orthorhombic TaCu3S2Te2 [Cmm2] (+1.5% uniaxial deformation along [010]) was studied in PBEsol, where its strain energy per atom equals 1.009 meV per atom and its axial stress under uniaxial loading (tensile positive) equals 0.957 GPa.